We ran HISS on an O vacancy with 2 Al in place of Hf and Zr beside it near the interface of orthorhombic Hf0.5Zr0.5O2(100) on amorphous SiO2 (0.3 Å into the orthorhombic Hf0.5Zr0.5O2 from interface 1) (remark: one site in one model; involves a charge at which the stack's own anions bond to each other; the same calculation in HSE06 missed its lab check) and found that its thermodynamic transition level (+2/0) with respect to the valence band maximum of orthorhombic Hf0.5Zr0.5O2 is 2.09 eV. We ran HSE06 on an O vacancy near the interface of orthorhombic Hf0.5Zr0.5O2(100) on amorphous Al2O3 (4.2 Å into the amorphous Al2O3 from interface 1, at a site bonded to 3 Al) (remark: one site in one model; a metastable level; not converged with the cell's size; a lower structure may be missing; this method missed its lab check) and found that its thermodynamic transition level (+2/+1) with respect to the valence band maximum of orthorhombic Hf0.5Zr0.5O2 is 3.83 eV, its (+2/+1) CTL below the CBM of orthorhombic Hf0.5Zr0.5O2 is 1.73 eV, its (+2/+1) charge transition level above the VBM of amorphous Al2O3 is 3.35 eV and its Ec − E(+2/+1), amorphous Al2O3 is 2.09 eV.